Simulation summary

At the scalar-relativistic r2SCAN level, an isolated pair of neutral He and Os atoms (lowest electronic state found) shows an energy of the next electron configuration found above the lowest (0.1 Å apart) of 0.77 eV, an energy of the next electron configuration found above the lowest (0.125 Å apart) of 0.15 eV, an energy of the next electron configuration found above the lowest (0.15 Å apart) of 0.97 eV, an energy of the next electron configuration found above the lowest (0.2 Å apart) of 0.82 eV, an energy of the next electron configuration found above the lowest (0.25 Å apart) of 0.16 eV and an energy of the next electron configuration found above the lowest (0.3 Å apart) of 0.30 eV. According to scalar-relativistic r2SCAN, an isolated system of one neutral potassium atom and one neutral strontium atom (minimum-energy electronic state among those found) has an energy of the next electron configuration found above the lowest (4 Å apart) of 0.54 eV. At the scalar-relativistic r2SCAN level, an isolated system of one neutral helium atom and one neutral iridium atom (minimum-energy electronic state among those found) shows an energy of the next electron configuration found above the lowest (1.4 Å apart) of 0.95 eV, an energy of the next electron configuration found above the lowest (1.5 Å apart) of 0.50 eV, an energy of the next electron configuration found above the lowest (1.6 Å apart) of 0.13 eV, an energy of the next electron configuration found above the lowest (1.8 Å apart) of 0.10 eV, an energy of the next electron configuration found above the lowest (2 Å apart) of 0.03 eV and an energy of the next electron configuration found above the lowest (2.4 Å apart) of 0.02 eV. At the scalar-relativistic r2SCAN level, an isolated system of one neutral niobium atom and one neutral cadmium atom (minimum-energy electronic state among those found) shows an energy of the next electron configuration found above the lowest (2.4 Å apart) of 0.15 eV and an energy of the next electron configuration found above the lowest (2.6 Å apart) of 0.04 eV. According to scalar-relativistic r2SCAN, an isolated system of one neutral silicon atom and one neutral krypton atom (minimum-energy electronic state among those found) has an energy of the next electron configuration found above the lowest (0.25 Å apart) of 0.10 eV, an energy of the next electron configuration found above the lowest (0.45 Å apart) of 0.84 eV, an energy of the next electron configuration found above the lowest (0.5 Å apart) of 0.79 eV, an energy of the next electron configuration found above the lowest (0.6 Å apart) of 0.09 eV, an energy of the next electron configuration found above the lowest (0.7 Å apart) of 0.11 eV and an energy of the next electron configuration found above the lowest (0.8 Å apart) of 0.09 eV. At the scalar-relativistic r2SCAN level, an isolated pair of neutral Kr and W atoms (lowest electronic state found) shows an energy of the next electron configuration found above the lowest (2 Å apart) of 0.36 eV, an energy of the next electron configuration found above the lowest (2.2 Å apart) of 0.15 eV, an energy of the next electron configuration found above the lowest (2.4 Å apart) of 0.50 eV, an energy of the next electron configuration found above the lowest (2.6 Å apart) of 0.69 eV, an energy of the next electron configuration found above the lowest (2.8 Å apart) of 0.77 eV and an energy of the next electron configuration found above the lowest (3 Å apart) of 0.77 eV. According to scalar-relativistic r2SCAN, an isolated pair of neutral S and Kr atoms (lowest electronic state found) has an energy of the next electron configuration found above the lowest (0.5 Å apart) of 0.88 eV, an energy of the next electron configuration found above the lowest (0.8 Å apart) of 0.43 eV, an energy of the next electron configuration found above the lowest (2.2 Å apart) of 0.74 eV, an energy of the next electron configuration found above the lowest (2.4 Å apart) of 0.17 eV, an energy of the next electron configuration found above the lowest (2.6 Å apart) of 0.82 eV and an energy of the next electron configuration found above the lowest (2.8 Å apart) of 0.56 eV. According to scalar-relativistic r2SCAN, an isolated system of one neutral calcium atom and one neutral yttrium atom (minimum-energy electronic state among those found) has an energy of the next electron configuration found above the lowest (0.7 Å apart) of 0.14 eV, an energy of the next electron configuration found above the lowest (0.8 Å apart) of 0.24 eV, an energy of the next electron configuration found above the lowest (0.9 Å apart) of 0.61 eV, an energy of the next electron configuration found above the lowest (1 Å apart) of 0.46 eV, an energy of the next electron configuration found above the lowest (1.1 Å apart) of 0.74 eV and an energy of the next electron configuration found above the lowest (1.2 Å apart) of 0.13 eV. At the scalar-relativistic r2SCAN level, an isolated pair of neutral K and As atoms (lowest electronic state found) shows an energy of the next electron configuration found above the lowest (0.2 Å apart) of 0.96 eV, an energy of the next electron configuration found above the lowest (0.25 Å apart) of 0.15 eV, an energy of the next electron configuration found above the lowest (0.3 Å apart) of 0.94 eV, an energy of the next electron configuration found above the lowest (0.35 Å apart) of 0.94 eV, an energy of the next electron configuration found above the lowest (0.45 Å apart) of 0.39 eV and an energy of the next electron configuration found above the lowest (0.5 Å apart) of 0.83 eV. According to scalar-relativistic r2SCAN, an isolated system of one neutral ruthenium atom and one neutral thallium atom (minimum-energy electronic state among those found) has an energy of the next electron configuration found above the lowest (0.4 Å apart) of 0.59 eV, an energy of the next electron configuration found above the lowest (0.45 Å apart) of 0.22 eV, an energy of the next electron configuration found above the lowest (1.1 Å apart) of 0.80 eV, an energy of the next electron configuration found above the lowest (1.2 Å apart) of 0.80 eV, an energy of the next electron configuration found above the lowest (1.6 Å apart) of 0.40 eV and an energy of the next electron configuration found above the lowest (1.8 Å apart) of 0.17 eV. At the scalar-relativistic r2SCAN level, an isolated system of one neutral manganese atom and one neutral iridium atom (minimum-energy electronic state among those found) shows an energy of the next electron configuration found above the lowest (0.7 Å apart) of 0.95 eV, an energy of the next electron configuration found above the lowest (0.8 Å apart) of 0.92 eV, an energy of the next electron configuration found above the lowest (0.9 Å apart) of 0.84 eV, an energy of the next electron configuration found above the lowest (1 Å apart) of 0.56 eV, an energy of the next electron configuration found above the lowest (1.1 Å apart) of 0.10 eV and an energy of the next electron configuration found above the lowest (1.2 Å apart) of 0.29 eV. At the scalar-relativistic r2SCAN level, an isolated system of one neutral beryllium atom and one neutral oxygen atom (minimum-energy electronic state among those found) shows an energy of the next electron configuration found above the lowest (0.07 Å apart) of 0.97 eV, an energy of the next electron configuration found above the lowest (0.1 Å apart) of 0.40 eV, an energy of the next electron configuration found above the lowest (0.15 Å apart) of 0.06 eV, an energy of the next electron configuration found above the lowest (0.6 Å apart) of 0.10 eV and an energy of the next electron configuration found above the lowest (0.7 Å apart) of 0.41 eV. At the scalar-relativistic r2SCAN level, the Re–Re pair (neutral atoms, isolated) (minimum-energy electronic state among those found) shows an energy of the next electron configuration found above the lowest (0.45 Å apart) of 0.35 eV, an energy of the next electron configuration found above the lowest (0.5 Å apart) of 0.67 eV, an energy of the next electron configuration found above the lowest (0.6 Å apart) of 0.16 eV, an energy of the next electron configuration found above the lowest (0.7 Å apart) of 0.81 eV, an energy of the next electron configuration found above the lowest (0.8 Å apart) of 0.71 eV and an energy of the next electron configuration found above the lowest (0.9 Å apart) of 0.17 eV. According to scalar-relativistic r2SCAN, an isolated system of one neutral zinc atom and one neutral bismuth atom (minimum-energy electronic state among those found) has an energy of the next electron configuration found above the lowest (1.2 Å apart) of 0.19 eV, an energy of the next electron configuration found above the lowest (1.3 Å apart) of 0.71 eV, an energy of the next electron configuration found above the lowest (2 Å apart) of 0.73 eV, an energy of the next electron configuration found above the lowest (2.2 Å apart) of 0.25 eV, an energy of the next electron configuration found above the lowest (2.4 Å apart) of 0.15 eV and an energy of the next electron configuration found above the lowest (2.6 Å apart) of 0.49 eV. According to scalar-relativistic r2SCAN, an isolated system of one neutral zinc atom and one neutral gallium atom (minimum-energy electronic state among those found) has an energy of the next electron configuration found above the lowest (2.2 Å apart) of 0.92 eV and an energy of the next electron configuration found above the lowest (2.4 Å apart) of 0.64 eV. At the scalar-relativistic r2SCAN level, an isolated system of one neutral yttrium atom and one neutral gold atom (minimum-energy electronic state among those found) shows an energy of the next electron configuration found above the lowest (0.35 Å apart) of 0.12 eV, an energy of the next electron configuration found above the lowest (0.4 Å apart) of 0.32 eV, an energy of the next electron configuration found above the lowest (0.45 Å apart) of 0.77 eV, an energy of the next electron configuration found above the lowest (0.5 Å apart) of 0.04 eV, an energy of the next electron configuration found above the lowest (0.6 Å apart) of 0.28 eV and an energy of the next electron configuration found above the lowest (0.7 Å apart) of 0.35 eV.